First-principles data

* F at an O vacancy near the interface of SiO2 with relaxed Si0.5Ge0.5(001), in the amorphous SiO2, 0.0 Å away from interface 1: hybrid DFT (HSE06) (remark: one site in one model; not checked against measurements) energy gained by binding F, relative to interstitial F 8.8 Å into Si0.5Ge0.5, for EF at the Si0.5Ge0.5 valence-band edge 1.06 eV, fluorine binding energy (> 0 if bound) relative to the interstitial 8.8 Å within Si0.5Ge0.5, EF at mid-gap of Si0.5Ge0.5 1.06 eV